Computed values

Q: What does GGA-PBEsol give for interstitial H at the (011) twin boundary in monoclinic HfO2 (charge -1e, solute coverage 1/1.13 nm⁻²) (remark: not checked against measurements; no finite-size charge correction; the two grains differ in potential)?
A: The segregation energy from an interstitial site in bulk HfO2 (negative if bound) (most stable site) is -0.82 eV.